Simulation summary

Formula	Case	Functional	Remark	Gain in potential energy (at 131.8 fs) [eV]	Gain in potential energy (at 154.3 fs) [eV]	Gain in potential energy (at 178.3 fs) [eV]	Gain in potential energy (at 200.8 fs) [eV]
amorphous HfO2 loaded with 15.1 nm⁻² HF, starting from the bare surface	recoil ejection of HfF3 from the surface, HfF3 with 3 Hf-F bonds to the surface given 14.88 eV of translational energy straight out along the normal, its Hf starting 1.54 Å under the highest atom, single run in a 1.19 nm² cell at 0 K	r²SCAN molecular dynamics	may be off, as the trajectory didn't conserve energy well; a learned potential made the glass	5.59	5.66	6.31	6.71